Calculated properties

At the r2SCAN level, La2RuIr3Ge4 (P-4m2) shows a NN Ir–Ge separation of 2.49 Å, a NN Ru–Ge separation of 2.49 Å and a NN La–Ge separation of 3.29 Å.
According to r2SCAN+rVV10, Rb2NaZnAs2 (Ibam) has an on-site magnetic moment m_As of 0.19 μB.
At the r2SCAN level, Pd5CdSe (P4/mmm) shows a 11 component of the elastic stiffness tensor in Voigt notation of 192 GPa, a 12 component of the elastic stiffness tensor in Voigt notation of 124 GPa, a 13 component of the elastic stiffness tensor in Voigt notation of 121 GPa, a 33 component of the elastic stiffness tensor in Voigt notation of 189 GPa, a 44 component of the elastic stiffness tensor in Voigt notation of 54.7 GPa and a 66 component of the elastic stiffness tensor in Voigt notation of 60.1 GPa.
At the r2SCAN level, ScNi2In (Pmma) shows a mean net atomic charge of Sc from Bader analysis of 1.53 e, a mean net atomic charge of Ni from Bader analysis of -0.57 e and a mean net atomic charge of In from Bader analysis of -0.39 e.